DFT results

PBEsol gives MgHg₄S₂Se₃ [R3m, #160] ((0001)-plane biaxial strain: -2.25%, cell clamped out of plane) an energy relative to the unstrained cell of 11.08 meV/atom and a mean in-plane stress, positive in tension of -2.999 GPa. PET-OMAD-S (machine-learned potential) gives HfZnBi [I4/mmm, #139] (shear strain of +3% between the [110] and [001] directions) an energy relative to the unstrained cell of 2.035 meV/atom and a shear stress of 1.030 GPa. SevenNet-l3i5 (machine-learned potential) gives Fe₃PtNi₂ [Cmmm, #65] (shear strain of +3.6% between the [001] and [100] directions) an energy relative to the unstrained cell of 3.371 meV/atom and a shear stress of 2.449 GPa. PET-OMat-S (machine-learned potential) predicts that a sheet of USbAsO6 (+2% biaxial strain in its plane) has an energy relative to the unstrained cell of 4.328 meV/atom and a mean in-plane stress, positive in tension of 1.088 N/m. PET-OMat-S (machine-learned potential) predicts that Ti₄CoAl₃ [Cm, #8] ((001)-plane biaxial strain: +1%, cell clamped out of plane) has an energy relative to the unstrained cell of 2.437 meV/atom and a mean in-plane stress, positive in tension of 2.450 GPa. PBEsol predicts that TiNi₅Cu₂ [I4/mmm, #139] (ε_biax = -0.8% in the (001) plane) has an energy relative to the unstrained cell of 0.968 meV/atom and a mean in-plane stress, positive in tension of -1.587 GPa. SevenNet-0 (machine-learned potential) gives MgCd₂Zn₂O₅ [P1, #1] ((001)-plane biaxial strain: -3%, cell clamped out of plane) an energy relative to the unstrained cell of 19.93 meV/atom and a mean in-plane stress, positive in tension of -8.051 GPa. GFN1-xTB (tight binding) gives In5P4Sb [I-4m2] (-1.5% uniaxial strain along [001]) an energy relative to the unstrained cell of 0.819 meV/atom and a uniaxial stress, positive in tension of -0.597 GPa. r2SCAN predicts that Ga6Al2P5Sb3 [R3m] (+0.8% biaxial strain in the (11-20) plane) has an energy relative to the unstrained cell of 1.320 meV/atom and a mean in-plane stress, positive in tension of 1.197 GPa. rev-vdW-DF2 predicts that W2SSe2Te [P3m1] (-0.8% biaxial strain in the (0001) plane) has an energy relative to the unstrained cell of 2.199 meV/atom and a mean in-plane stress, positive in tension of -1.831 GPa. MACE-MPA-0+D3(BJ) (machine-learned potential) predicts that tellurite (TeO₂) (ε_biax = -4.5% in the (001) plane) has an energy relative to the unstrained cell of 18.66 meV/atom and a mean in-plane stress, positive in tension of -4.357 GPa. r2SCAN+D3(BJ)-ATM predicts that TaAs [I4₁md, #109] (+2% uniaxial strain parallel to [100]) has an energy relative to the unstrained cell of 3.791 meV/atom and a uniaxial stress, positive in tension of 3.832 GPa. MACE-MPA-0 (machine-learned potential) predicts that Ti₅MoRu₄ [P4/mmm, #123] (shear strain of +1.5% between the [001] and [110] directions) has an energy relative to the unstrained cell of 0.703 meV/atom and a shear stress of 1.015 GPa. MACE-MPA-0 (machine-learned potential) gives Zr₄PtCu [I422, #97] ((100)-plane biaxial strain: +2%, cell clamped out of plane) an energy relative to the unstrained cell of 12.01 meV/atom and a mean in-plane stress, positive in tension of 4.569 GPa. r2SCAN predicts that beta-CuCNS [R3m] (-3% biaxial strain in the (10-10) plane) has an energy relative to the unstrained cell of 13.57 meV/atom and a mean in-plane stress, positive in tension of -4.065 GPa. EAM (force field) gives FePd₆Ni₂ [Fmmm, #69] (ε_biax = +2.4% in the (001) plane) an energy relative to the unstrained cell of 6.117 meV/atom and a mean in-plane stress, positive in tension of 2.721 GPa. EDIP (force field) predicts that 6H-SiC [P63mc] (+5.4% shear strain between [11-20] and [1-100]) has an energy relative to the unstrained cell of 14.26 meV/atom and a shear stress of 7.981 GPa. HSE06 gives Ti2NbCo6Ni3 [R3m] (+1% biaxial strain in the (11-20) plane) an energy relative to the unstrained cell of 3.179 meV/atom and a mean in-plane stress, positive in tension of 4.416 GPa. MACE-MPA-0 (machine-learned potential) predicts that LaFeSi₃ [I4mm, #107] (-3% uniaxial strain parallel to [110]) has an energy relative to the unstrained cell of 7.634 meV/atom and a uniaxial stress, positive in tension of -4.937 GPa. r2SCAN gives InGa₆P₃As₄ [R3m, #160] (ε_biax = +3% in the (0001) plane) an energy relative to the unstrained cell of 20.20 meV/atom and a mean in-plane stress, positive in tension of 4.626 GPa. PET-OMAD-S (machine-learned potential) predicts that Zn₂PN₃ [Cmc2₁, #36] ((001)-plane biaxial strain: +2%, cell clamped out of plane) has an energy relative to the unstrained cell of 11.02 meV/atom and a mean in-plane stress, positive in tension of 8.094 GPa. LDA gives InGaSSe [R3m, #160] (ε_biax = -1.6% in the (0001) plane) an energy relative to the unstrained cell of 4.397 meV/atom and a mean in-plane stress, positive in tension of -1.872 GPa. SevenNet-l3i5 (machine-learned potential) predicts that CdZn₄SeTe₄ [Cm, #8] (shear strain of +3.6% between the [0001] and [1-100] directions) has an energy relative to the unstrained cell of 1.836 meV/atom and a shear stress of 0.549 GPa. PET-OMat-S (machine-learned potential) predicts that CaInVF6 [P312] (+2% uniaxial strain along [0001], other dimensions held) has an energy relative to the unstrained cell of 0.531 meV/atom and a uniaxial stress, positive in tension of 0.452 GPa.